| compound | space group | case | method | result |
|---|---|---|---|---|
| pyrochlore Lu₂Mn₂O₇ | - | temperature: 300 | Boltzmann equation in r2SCAN+U | r2SCAN+U average phonon linewidth-to-frequency ratio at 300 K 3.0 %; off-diagonal share of the phonon thermal conductivity at 300 K in an r2SCAN+U BTE calculation 13.08 % |
| Cu₃AgBe₂ | Imm2, no. 44 | spin-orbit: if heavy | linear response in r2SCAN | λe-ph 0.35 |
| KBaBi | F-43m, no. 216 | - | r2SCAN | K0 19 GPa |
| ordered Hf₀.₂₅Ti₀.₇₅N | Pm-3m, no. 221 | - | Eliashberg theory (on r2SCAN's linear response, with PBEsol's spin-orbit correction) | intrinsic coherence length ξ0 37 nm; λ × mean-squared phonon energy from r2SCAN (SOC correction included, if any) 1137 meV²; logarithmic average phonon frequency ω_log in r2SCAN, including any spin-orbit correction 27.5 meV |
| HgAlSi₅As₃ | P1, no. 1 | - | r2SCAN+rVV10 | volume 22.0 Å^3/atom |
| MnIr₃Al₂ | P-3m1, no. 164 | - | r2SCAN | E_form -0.87 eV per atom |
| In₈Sn₂O₁₅ | C2/c, no. 15 | - | r2SCAN | K0 165 GPa |
| BaIrSi₃ | I4mm, no. 107 | - | r2SCAN, with independent particles | extinction coefficient k of the film at 193 nm 2.22; film refractive index at 193 nm 1.65; thickness for OD 3 at 193 nm 49 nm |